First-principles data

Crystal	System	Theory	Remark	Result
β-Si3N4(0001) terminated with 6.0 NH2 and 6.0 NH groups per nm²	reaction N-Si(SiCl3)Cl2* + NH2 → N-Si(SiCl3)Cl(NH2)* + Cl (ligand's substitution by a radical; following N-H* + Si2Cl6 → N-Si(SiCl3)Cl2* + HCl; the grafted Si is bonded to one NH of the surface; SiCl3 = trichlorosilyl), lateral cell size 1.50 nm²	r2SCAN+rVV10	not checked against measurements; a state is metallic, and so sensitive to the k-mesh; the surface has already gained unpaired spins	pre-reaction adsorption energy (negative = energetically favorable) -1.34 eV
amorphous MgAl2O4	reaction Mg-O + HF → Mg-F + H-O of one molecule with one Mg-O bond, at one 2.32 Å bond picked as typical, with the attacked Mg bonded to 6 O, and the leaving O to 2 Al and 2 Mg at angles of 84°, 91° and 134° to the bond	r2SCAN+rVV10	a learned potential made the glass; the molecule falls apart with no barrier	calculated Eg (supercell, Γ, product state) 4.07 eV